{"compound": "monoclinic zirconium(IV) oxide", "system": "Sc-Al pair (Sc_Zr–Al_Zr), charge -1, spin 1/2, about C1 symmetry, nucleus: Zr with 7 O at 2.05 to 2.30 Å, 4.76 Å from the atom with the most spin", "method": "HSE06", "remark": "this charge is never the stable one", "⁹¹Zr quadrupole coupling constant C_Q [MHz]": -28.3, "asymmetry parameter of the electric-field-gradient (EFG) tensor": 0.50, "integrated spin magnetization in the atom's Voronoi volume [electrons]": 0.001}